Task: estimate the DFT-PBE result for a sheet of TaSeS.
Answer: electronic density of states near the Fermi level (within about 0.2 eV) 0.772 states/eV per atom

Task: estimate the DFT-PBEsol result for a sheet of NbSSe.
Answer: electronic density of states near the Fermi level (within about 0.2 eV) 0.773 states/eV per atom

Task: estimate the DFT-PBEsol result for monoclinic NiFe in C2/m, no. 12.
Answer: electronic density of states near the Fermi level (within about 0.2 eV) 0.933 states/eV per atom, mean Fermi speed 2.651 10⁵ m/s, degree of spin polarisation around EF -55.30 % and maximum atom-resolved spin moment 2.506 μ_B
As measured, Fe0.5Ni0.5 (alloy, Fm-3m) has an ordered moment of 2.6 μB (for Fe, neutron diffraction and magnetometry).

Q: What does DFT (LDA) give for VTiSi in F-43m?
A: The electronic density of states near the Fermi level (within about 0.2 eV) is 1.238 states/eV per atom, the mean Fermi speed is 2.809 10⁵ m/s, the degree of spin polarisation around EF is -37.29 % and the maximum atom-resolved spin moment is 1.904 μ_B.

Q: What does PBE+SOC give for 2H-tantalum disulfide (under 1.5 GPa pressure)?
A: The electronic density of states near the Fermi level (within about 0.2 eV) is 0.723 states/eV per atom.

Task: estimate the DFT (LDA) result for rhombohedral ZnSiSb2 in R3m, no. 160.
Answer: electronic density of states near the Fermi level (within about 0.2 eV) 0.233 states/eV per atom and mean Fermi speed 4.635 10⁵ m/s

Task: estimate the DFT-PBEsol result for cubic CoTi in Pm-3m, no. 221 (same cell size and shape as CoFe).
Answer: electronic density of states near the Fermi level (within about 0.2 eV) 1.145 states/eV per atom, mean Fermi speed 3.725 10⁵ m/s and maximum atom-resolved spin moment 0.002 μ_B

Q: What does DFT-PBEsol give for HfTiSi2 in Cmmm (at 20 GPa)?
A: The electronic density of states near the Fermi level (within about 0.2 eV) is 0.435 states/eV per atom.

Task: estimate the DFT-PBE result for orthorhombic Sr3Ni2O5 in Immm, no. 71 (biaxially strained by -1.2% in the (100) plane) (remark: doubtful).
Answer: electronic density of states near the Fermi level (within about 0.2 eV) 0.419 states/eV per atom and degree of spin polarisation around EF -49.68 %

Task: estimate the DFT-PBEsol result for a sheet of TiSnSe2Te2.
Answer: electronic density of states near the Fermi level (within about 0.2 eV) 0.330 states/eV per atom

Task: estimate the DFT-r2SCAN result for rhombohedral PtCu2Al in R3m, no. 160.
Answer: electronic density of states near the Fermi level (within about 0.2 eV) 0.232 states/eV per atom

Task: estimate the DFT-PBEsol result for body-centered cubic titanium.
Answer: electronic density of states near the Fermi level (within about 0.2 eV) 2.169 states/eV per atom and mean Fermi speed 3.115 10⁵ m/s

Q: What does DFT-PBEsol give for rhombohedral TiTaC2 in R-3m, no. 166 (same cell size and shape as ZrTaC2)?
A: The electronic density of states near the Fermi level (within about 0.2 eV) is 0.337 states/eV per atom and the mean Fermi speed is 6.136 10⁵ m/s.

Task: estimate the DFT-PBEsol result for a sheet of NbSe2 (-2.4% uniaxial strain in its plane, at right angles to a shortest lattice vector).
Answer: electronic density of states near the Fermi level (within about 0.2 eV) 0.860 states/eV per atom, strain-induced change in total energy 5.126 meV atom⁻¹ and uniaxial stress as force per unit width (positive for tension) -1.935 N/m

Task: estimate the RPBE result for monoclinic SbGaNP in Pm, no. 6.
Answer: electronic density of states near the Fermi level (within about 0.2 eV) 0.102 states/eV per atom

Task: estimate the DFT-PBE result for monoclinic CoNi2Cu3Sn2 in Pm, no. 6 (-3% axial strain in the [100] direction).
Answer: electronic density of states near the Fermi level (within about 0.2 eV) 0.607 states/eV per atom

Task: estimate the DFT-PBE result for orthorhombic Pt3Zn3Sn2 in Pmm2, no. 25 (biaxially strained by +2% in the (010) plane, cell otherwise fixed).
Answer: electronic density of states near the Fermi level (within about 0.2 eV) 0.360 states/eV per atom

Task: estimate the DFT (LDA) result for rhombohedral Sc2Al2C2Ge in R3m, no. 160.
Answer: electronic density of states near the Fermi level (within about 0.2 eV) 0.529 states/eV per atom

Q: What does LAK give for W2NbCN2 in Pm?
A: The electronic density of states near the Fermi level (within about 0.2 eV) is 0.298 states/eV per atom.

Task: estimate the r²SCAN+rVV10 result for orthorhombic PbZnSSe in Amm2, no. 38.
Answer: electronic density of states near the Fermi level (within about 0.2 eV) 0.208 states/eV per atom and mean Fermi speed 3.312 10⁵ m/s

Task: estimate the DFT-PBEsol result for Ni4AgCuSn2 in R-3m (+1.5% uniaxial strain along [0001]).
Answer: electronic density of states near the Fermi level (within about 0.2 eV) 0.524 states/eV per atom, strain-induced change in total energy 1.725 meV atom⁻¹ and stress along the uniaxial loading direction (positive for tension) 2.826 GPa

Task: estimate the DFT-PBE result for Sn3C2Ge in P3m1.
Answer: electronic density of states near the Fermi level (within about 0.2 eV) 0.234 states/eV per atom

Task: estimate the PBEsol+D3 result for CuPt-ordered Ga2AsSb in R3m, no. 160 (ε = -1.5% along [0001], all other strain components zero).
Answer: electronic density of states near the Fermi level (within about 0.2 eV) 0.025 states/eV per atom

Q: What does PBE+D3(BJ) give for hexagonal NbMoSe4 in P-6m2, no. 187?
A: The electronic density of states near the Fermi level (within about 0.2 eV) is 0.468 states/eV per atom.